Formula  System  Functional  Remark  Result
substitutional N on the O site in amorphous In-Zn-O (In:Zn = 2:1)  at an O site originally bonded to In at 2.05 Å, In at 2.11 Å, In at 2.13 Å  DFT (r2SCAN)  a learned potential made the glass; not checked against measurements, and a related check on crystals missed; one site in one model  transition level ε(+/-) measured from the VBM 0.68 eV
tetragonal P42/nmc HfO2 with Mg and Ta substituting 6.25% and 12.5% of the cations, respectively  stress-free, one quasi-random Hf26Ta4Mg2O64 cell  DFT-LDA  not checked against measurements; the tetragonal cell is distorted, and is tetragonal only on average  calculated band gap Eg (counting any defect levels) 3.48 eV
Ir single atom on free-standing 1H-phase MoS2 monolayer with one Nb dopant occupying one Mo site  at the transition state for passing through  r2SCAN+rVV10  -  distance from the sheet's mid-plane 0.37 Å; QTAIM charge of Ir -0.03 e; local magnetic moment on the Ir atom from Hirshfeld partitioning 0.00 Bohr magnetons; total spin moment of the cell 0 Bohr magnetons; shortest Ir–S interatomic distance 2.25 Å; shortest Ir–Mo interatomic distance 2.35 Å
interstitial H in amorphous InGaZnO4 (cooling rate of 270 × 10¹² K/s)  168-atom sample no. 3  HISS + transition-state theory with r2SCAN prefactors  a learned potential made the glass; the activation energy is too high, to judge by measurements  activation energy Ea for diffusion of the defect with charge +1 between 100 and 400 °C 1.66 eV; log10 of the frequency factor D0 for diffusion in cm²/s, charge +1, 100–400 °C -1.2